Computed values

[r2SCAN+SOC] BaAgZr2F11 in I41/a: spin splitting of the valence band = 0.00 meV, valence-band spin-splitting coefficient α = 0.00 eV Å, spin splitting ΔCB = 0.00 meV, conduction-band spin-splitting coefficient α = 0.00 eV Å
[r2SCAN] Au13Ga5 in Pm, No. 6: average volume of gold atoms by Bader partitioning = 18.8 Å3, average volume of gallium atoms by Bader partitioning = 12.5 Å3